DFT results

Task: estimate the r²SCAN+rVV10 result for a free-standing (101) slab of polar orthorhombic (Pca21) Hf0.5Zr0.5O2 with 8 cation layers (polar axis c, Hf and Zr in alternate planes, with 1 × (O replaced by 2 Cl) on each face per 37 Å² cell) (remark: not checked against measurements; it may have no barrier to the lower form; only metastable).
Answer: mean Cl bond length, 1-cation site, positive polar surface 2.37 Å, mean q_Bader of Cl (1 cation neighbors) at the P⁺ face -0.64 e, average bond length of 2-fold coordinated Cl at the positive polar surface 2.61 Å, ⟨q_Bader⟩ of Cl_2c at the positive polar surface -0.68 e, average bond length of 2-fold coordinated O at the positive polar surface 1.96 Å and ⟨q_Bader⟩ of O_2c at the positive polar surface -1.19 e